1. substrate-free ZrO2 film 8 cation layers thick, cut parallel to the (001) plane of the monoclinic P21/c crystal, before adsorption: one-shot HSE06 on r2SCAN+rVV10 orbitals and geometries (remark: not checked against measurements; the k-mesh can miss a band edge) electron affinity (EA) based on the bulk conduction band edge, averaged over the top and bottom surfaces 3.02 eV
2. substrate-free HfO2 film 16 cation layers thick, cut parallel to the (-101) plane of the monoclinic P21/c crystal, before adsorption: r2SCAN+rVV10 (remark: not checked against measurements; the k-mesh can miss a band edge) electron affinity (EA) based on the bulk conduction band edge, averaged over the top and bottom surfaces 2.43 eV